PrFe4Ga8 (space group I4/mmm) was studied in DFT (PBE), where its enthalpy of formation equals -0.3 eV/atom.
trigonal AlGaN₂ (space group P3m1, trigonal) (+4.5% (0001) biaxial strain) was studied in DFT (PBE) (remark: doubtful: it includes the strain energy of another functional's geometry), where its E_strained − E_unstrained equals 30.50 meV atom⁻¹.